First-principles data

aqueous cleavage of the P-O bond of PO(OH)2-OPO(OH)2 (a cluster model of phosphosilicate glass) by F⁻, 3 additional explicit water molecules, 1 M etchant, associative mechanism
functional: ωB97M-V/C-PCM//B3LYP-D4
remark: this method missed its lab check; the change with temperature is unreliable
log10(k_Eyring/s⁻¹) per bond at 80 °C with 1 mol/L etchant: 1.8

hydrolytic Ge–Ge scission of Ge(SiH₃)₂(OH)-GeH₃, a cluster model for SiGe, in water, 3 additional explicit water molecules, pure water, associative mechanism
functional: PBE0-D3(BJ)/SMD//B3LYP-D4
remark: this method missed its lab check; the change with temperature is unreliable; ωB97M-V's barriers for Ge and SiGe are far above those from measured etch rates
per-bond log10 TST rate (rate in s⁻¹) in water alone at T = 80 °C: -9.5
per-bond log10 TST rate (rate in s⁻¹) in water alone at T = 160 °C: -6.9

HF₂⁻ attack on a Si(OH)₃-OSiH₃ cluster representing SiO₂ with Si–O bond rupture in aqueous medium, 1 further explicit water, etchant at 1 mol/L, associative path
functional: ωB97M-V/C-PCM//B3LYP-D4
remark: this method missed its lab check; the change with temperature is unreliable; with so few waters the separated reactants lie too high, so the etchant seems too reactive
log10(k_Eyring/s⁻¹) per bond at 80 °C with 1 mol/L etchant: 5.3

hydrolytic scission of the Si–Si bond of the silicon model cluster Si(SiH₃)F₂-SiH₃ in water with F⁻ assistance, 3 additional explicit water molecules, 1 M etchant, associative mechanism
functional: PBE0-D3(BJ)/SMD//B3LYP-D4
remark: this method missed its lab check; the change with temperature is unreliable
log10(k_Eyring/s⁻¹) per bond at 80 °C with 1 mol/L etchant: 3.2

Sc–O bond cleavage in ScF₂(H₂O)-OSc(OH)₂(H₂O) (a cluster model of Sc₂O₃) by F⁻ in aqueous solution, with 3 extra explicit water molecules and 1 M etchant, route where the new group first attaches to the metal
functional: r²SCAN-D4/SMD//B3LYP-D4
remark: this method missed its lab check; the change with temperature is unreliable; the metal has fewer neighbors than in many solids, so may react far more easily than its film; the metal may hold too few waters; ωB97M-V's barriers on metals are below measured ones; forms with a further bridge, which can be much lower, were left out
log10(k_Eyring/s⁻¹) per bond at 80 °C with 1 mol/L etchant: 5.7

aqueous cleavage of the Si-Si bond of Si(AsH2)(SiH3)(OH)-SiH3 (a cluster model of silicon with arsenic) by F⁻, 3 additional explicit water molecules, 1 M etchant, associative mechanism
functional: LC-ωPBE-D3(BJ)/SMD//B3LYP-D4
remark: this method missed its lab check; the change with temperature is unreliable
log10(k_Eyring/s⁻¹) per bond at 80 °C with 1 mol/L etchant: -2.2

Si–H bond cleavage in the silicon cluster model Si(SiH₃)(OH)₂-H by HF₂⁻ in aqueous solution, 3 additional explicit water molecules, 1 M etchant, associative mechanism
functional: ωB97M-V/C-PCM//B3LYP-D4
remark: this method missed its lab check; the change with temperature is unreliable
log10(k_Eyring/s⁻¹) per bond at 80 °C with 1 mol/L etchant: 4.0

Ga-As bond-breaking step in wet etching of GaAs (modeled by the Ga(OH)₂(H₂O)-AsH₂ cluster) by liquid water, 6 extra explicit H2O, pure water, hydrolysis reaction
functional: PBE0-D3(BJ)/SMD//B3LYP-D4
remark: this method missed its lab check; the change with temperature is unreliable; the metal has fewer neighbors than in many solids, so may react far more easily than its film; the metal may hold too few waters; ωB97M-V's barriers on metals are below measured ones
per-bond log10 TST rate (rate in s⁻¹) in water alone at T = 80 °C: 2.5
per-bond log10 TST rate (rate in s⁻¹) in water alone at T = 160 °C: 3.2

the aqueous oxidation of the Si-H bond of Si(SiH3)2F-H (a cluster model of silicon) by HO2⁻, 3 further explicit waters, etchant at 1 mol/L, multistep oxidation
functional: r²SCAN-D4/SMD//B3LYP-D4
remark: this method missed its lab check; the change with temperature is unreliable
log10(k_Eyring/s⁻¹) per bond at 80 °C with 1 mol/L etchant: 9.1

aqueous oxidation of the Ge-Si bond of Ge(SiH3)(OH)2-SiH3 (a cluster model of SiGe) by peracetic acid with HF, +3 explicit H2O, [preassociated etchant] = 1 M, stepwise oxidation
functional: ωB97M-V/C-PCM//B3LYP-D4
remark: this method missed its lab check; the change with temperature is unreliable; ωB97M-V's barriers for Ge and SiGe are far above those from measured etch rates
log10 of the reaction rate per bond in 1/s from the Eyring equation at 80 °C with the preassociated etchant complex at 1 M: -1.3

HF₂⁻-induced splitting of the Si–O bond in the borosilicate glass model Si(OH)₃-OB(OH)₂ under aqueous conditions, 3 additional explicit water molecules, 1 M etchant, associative mechanism
functional: r²SCAN-D4/SMD//B3LYP-D4
remark: this method missed its lab check; the change with temperature is unreliable
log10(k_Eyring/s⁻¹) per bond at 80 °C with 1 mol/L etchant: 7.2

HF-induced Si-Si cleavage of the SiGe model cluster SiH(GeH₃)(SiH₃)-SiH₃ in water, 3 additional explicit water molecules, 1 M etchant, associative mechanism
functional: PBE0-D3(BJ)/SMD//B3LYP-D4
remark: this method missed its lab check; the change with temperature is unreliable
log10(k_Eyring/s⁻¹) per bond at 80 °C with 1 mol/L etchant: -7.2

oxidation of the Ge–H bond in the germanium cluster model GeH(GeH₃)₂-H by HO₂⁻ in water, concerted oxidation with 2 additional explicit waters, etchant concentration 1 mol L⁻¹
functional: LC-ωPBE-D3(BJ)/SMD//B3LYP-D4
remark: this method missed its lab check; the change with temperature is unreliable; B3LYP-D4 and ωB97M-V disagree, so the saddle may be misplaced; ωB97M-V's barriers for Ge and SiGe are far above those from measured etch rates
log10(k_Eyring/s⁻¹) per bond at 80 °C with 1 mol/L etchant: -12.9

the aqueous cleavage of the Si-N bond of Si(NHSiH3)(NH2)2-NHSiH3 (a cluster model of silicon nitride) by HF2⁻, 3 further explicit waters, etchant at 1 mol/L, associative path
functional: LC-ωPBE-D3(BJ)/SMD//B3LYP-D4
remark: this method missed its lab check; the change with temperature is unreliable; probably overstates the barrier, as another protonated group would leave first; ωB97M-V's Si-N barriers are far below those from measured etch rates
log10(k_Eyring/s⁻¹) per bond at 80 °C with 1 mol/L etchant: 3.9

the aqueous cleavage of the Si-O bond of Si(OH)2F-OSi(OH)3 (a cluster model of SiO2) by HF with HCl, 3 further explicit waters, etchant at 1 mol/L, its parts already together, associative path
functional: LC-ωPBE-D3(BJ)/SMD//B3LYP-D4
remark: this method missed its lab check; the change with temperature is unreliable
log10 of the reaction rate per bond in 1/s from the Eyring equation at 80 °C with the preassociated etchant complex at 1 M: 5.0

aqueous cleavage of the Si-F bond of Si(OSiH3)2(OH)-F (a cluster model of fluorinated SiO2) by OH⁻, 3 additional explicit water molecules, 1 M etchant, associative mechanism
functional: r²SCAN-D4/SMD//B3LYP-D4
remark: this method missed its lab check; the change with temperature is unreliable
log10(k_Eyring/s⁻¹) per bond at 80 °C with 1 mol/L etchant: 4.1

reaction of GeCl₂(OH)–OGeH₃ (model compound for GeO₂) with HF and the H₃O⁺ ion that cleaves the Ge–O linkage in water, associative mechanism, 3 additional explicit waters, preformed etchant complex at 1 mol/L
functional: LC-ωPBE-D3(BJ)/SMD//B3LYP-D4
remark: this method missed its lab check; the change with temperature is unreliable
log10 of the reaction rate per bond in 1/s from the Eyring equation at 80 °C with the preassociated etchant complex at 1 M: 4.2

the aqueous oxidation of the Ga-N bond of GaCl2(H2O)-NH2 (a cluster model of GaN) by H2O2, 3 further explicit waters, etchant at 1 mol/L, multistep oxidation
functional: r²SCAN-D4/SMD//B3LYP-D4
remark: this method missed its lab check; the change with temperature is unreliable; the metal has fewer neighbors than in many solids, so may react far more easily than its film; the metal may hold too few waters; ωB97M-V's barriers on metals are below measured ones
log10(k_Eyring/s⁻¹) per bond at 80 °C with 1 mol/L etchant: -6.1

aqueous-phase reaction of Ge(OH)₃-OH with HF and H₃O⁺ that breaks the Ge–O bond, associative mechanism, 3 additional explicit waters, preformed etchant complex at 1 mol/L
functional: PBE0-D3(BJ)/SMD//B3LYP-D4
remark: this method missed its lab check; the change with temperature is unreliable
log10 of the reaction rate per bond in 1/s from the Eyring equation at 80 °C with the preassociated etchant complex at 1 M: 5.5

aqueous reaction Si(OH)F₂-OH + HF (Si-O bond cleavage), 3 additional explicit water molecules, 1 M etchant, associative mechanism
functional: LC-ωPBE-D3(BJ)/SMD//B3LYP-D4
remark: this method missed its lab check; the change with temperature is unreliable
log10(k_Eyring/s⁻¹) per bond at 80 °C with 1 mol/L etchant: 6.3

reaction of the SiO₂ model cluster Si(OH)F₂-OSiH₃ with HF₂⁻ and NH₄⁺ in water that breaks the Si–O bond, associative mechanism, 3 additional explicit waters, preformed etchant complex at 1 mol/L
functional: r²SCAN-D4/SMD//B3LYP-D4
remark: this method missed its lab check; the change with temperature is unreliable
log10 of the reaction rate per bond in 1/s from the Eyring equation at 80 °C with the preassociated etchant complex at 1 M: 7.2

the aqueous cleavage of the Ge-O bond of Ge(GeH3)3-OGeH3 (a cluster model of germanium's native oxide) by OH⁻, 3 further explicit waters, etchant at 1 mol/L, associative path
functional: PBE0-D3(BJ)/SMD//B3LYP-D4
remark: this method missed its lab check; the change with temperature is unreliable; rough, as its top isn't a saddle
log10(k_Eyring/s⁻¹) per bond at 80 °C with 1 mol/L etchant: 5.5

Si-H scission by OH⁻ (aq., Si(GeH₃)₂(OH)-H cluster for SiGe), 3 additional explicit water molecules, 1 M etchant, associative mechanism
functional: r²SCAN-D4/SMD//B3LYP-D4
remark: this method missed its lab check; the change with temperature is unreliable
log10(k_Eyring/s⁻¹) per bond at 80 °C with 1 mol/L etchant: 3.9

hydrolytic Si–N scission by liquid H2O in a Si(OH)₃-NHSi(OH)₃ cluster representing silicon nitride, 3 additional explicit water molecules, pure water, associative mechanism
functional: r²SCAN-D4/SMD//B3LYP-D4
remark: this method missed its lab check; the change with temperature is unreliable; ωB97M-V's Si-N barriers are far below those from measured etch rates
per-bond log10 TST rate (rate in s⁻¹) in water alone at T = 80 °C: 3.4
per-bond log10 TST rate (rate in s⁻¹) in water alone at T = 160 °C: 3.2

HCl-induced splitting of Si(OH)F₂-OSiH₃ (SiO₂ model cluster) at its Si–O bond under aqueous conditions, associative mechanism, 3 additional explicit waters, preformed etchant complex at 1 mol/L
functional: r²SCAN-D4/SMD//B3LYP-D4
remark: this method missed its lab check; the change with temperature is unreliable
log10 of the reaction rate per bond in 1/s from the Eyring equation at 80 °C with the preassociated etchant complex at 1 M: -1.6

aqueous cleavage of the Si-Si bond of SiH(OH)-SiH2 in the ring SiH(OH)(SiH2)3 (a cluster model of amorphous silicon) by HF, 3 additional explicit water molecules, 1 M etchant, associative mechanism
functional: r²SCAN-D4/SMD//B3LYP-D4
remark: this method missed its lab check; the change with temperature is unreliable
log10(k_Eyring/s⁻¹) per bond at 80 °C with 1 mol/L etchant: 3.9

aqueous cleavage of the Si-O bond of Si(OH)3-OH by HF2⁻ with NH4⁺, associative mechanism, 3 additional explicit waters, preformed etchant complex at 1 mol/L
functional: LC-ωPBE-D3(BJ)/SMD//B3LYP-D4
remark: this method missed its lab check; the change with temperature is unreliable
log10 of the reaction rate per bond in 1/s from the Eyring equation at 80 °C with the preassociated etchant complex at 1 M: 3.8

splitting of Ge(OH)₃-OSiH₃ (model cluster for the oxide of SiGe) at its Ge–O bond with H₂PO₄⁻ as the etchant in aqueous medium, 3 additional explicit water molecules, 1 M etchant, associative mechanism
functional: LC-ωPBE-D3(BJ)/SMD//B3LYP-D4
remark: this method missed its lab check; the change with temperature is unreliable
log10(k_Eyring/s⁻¹) per bond at 80 °C with 1 mol/L etchant: 6.7
log10(k_Eyring/s⁻¹) per bond at 160 °C with 1 mol/L etchant: 5.9

Si nitride Si-N scission by H₃PO₄ (SiF₃-NH₂ cluster, aqueous phase), 3 additional explicit water molecules, 1 M etchant, associative mechanism
functional: PBE0-D3(BJ)/SMD//B3LYP-D4
remark: this method missed its lab check; the change with temperature is unreliable; another path, with a much lower barrier, may be taken instead; ωB97M-V's Si-N barriers are far below those from measured etch rates
log10(k_Eyring/s⁻¹) per bond at 80 °C with 1 mol/L etchant: 2.9
log10(k_Eyring/s⁻¹) per bond at 160 °C with 1 mol/L etchant: 4.8

aqueous cleavage of the Si-O bond of Si(OH)2-O in the ring Si(OH)2O(SiH2O)4 (a cluster model of SiO2) by acid hydrolysis with H3O⁺, 3 additional explicit water molecules, 1 M etchant, associative mechanism
functional: ωB97M-V/C-PCM//B3LYP-D4
remark: this method missed its lab check; the change with temperature is unreliable; probably too high, as the hydronium must stay beside the bond
log10(k_Eyring/s⁻¹) per bond at 80 °C with 1 mol/L etchant: -2.9
log10(k_Eyring/s⁻¹) per bond at 160 °C with 1 mol/L etchant: -2.0

aqueous reaction Si(NH₂)₂(OH)-NHSiH₃ + NH₂O⁻ (Si–N scission, SiN_x cluster model), 3 additional explicit water molecules, 1 M etchant, associative mechanism
functional: PBE0-D3(BJ)/SMD//B3LYP-D4
remark: this method missed its lab check; the change with temperature is unreliable; ωB97M-V's Si-N barriers are far below those from measured etch rates
log10(k_Eyring/s⁻¹) per bond at 80 °C with 1 mol/L etchant: 3.0

the aqueous cleavage of the Si-Ge bond of SiH(SiH3)2-GeH3 (a cluster model of SiGe) by water, 3 further explicit waters, in pure water, direct path with no adduct
functional: PBE0-D3(BJ)/SMD//B3LYP-D4
remark: this method missed its lab check; the change with temperature is unreliable; ωB97M-V's barriers for Ge and SiGe are far above those from measured etch rates
per-bond log10 TST rate (rate in s⁻¹) in water alone at T = 80 °C: -8.3
per-bond log10 TST rate (rate in s⁻¹) in water alone at T = 160 °C: -5.8